Simulation summary

crystal & space group & case & functional & remark & result \\
\hline
Ni1 Si1 & Pnma, #62 & MnP structure with b < a < c, under (010) biaxial tension, equal in-plane strains, zero out-of-plane normal stress & r2SCAN & - & in-plane normal stress (along [100], at the first peak of stress, positive in tension) 3.18 GPa; in-plane normal stress (perpendicular to [100] in the plane, at the first peak of stress, positive in tension) 2.99 GPa; shortest Ni-Ni interatomic distance at the first stress maximum, among pairs that are neighbours in the undeformed crystal 2.7 Å; d_max(Ni–Ni) at the first stress peak, over neighbour pairs of the unstrained crystal 2.71 Å; shortest Ni-Si neighbour distance at the first peak stress, neighbours taken from the unstrained lattice 2.28 Å; maximum Ni–Si bond length at the first stress maximum, over bonds of the unstrained crystal 2.39 Å \\
Co & P63/mmc & in uniaxial strain normal to (10-10), lateral lattice held & PBEsol & past the first instability in PBEsol & in-plane normal stress in the [-12-10] direction at the highest stress (tensile positive, compressive negative) 18.6 GPa; in-plane normal stress component orthogonal to [-12-10] at the stress maximum (positive if tensile) 22.5 GPa; min. Co-Co distance at max. stress (neighbors defined at zero strain) 2.46 Å; max. Co-Co interatomic distance at max. stress (zero-strain neighbor list) 2.97 Å \\
InAs & F-43m & in uniaxial strain normal to (111), lateral lattice held & r2SCAN & - & in-plane normal stress in the [1-10] direction at the highest stress (tensile positive, compressive negative) 2.15 GPa; in-plane normal stress component orthogonal to [1-10] at the stress maximum (positive if tensile) 2.15 GPa; smallest indium–arsenic separation at maximum stress between atoms that were neighbours at zero strain 2.7 Å; d_max(In–As) at peak stress over pairs that are neighbors at zero strain 3.02 Å \\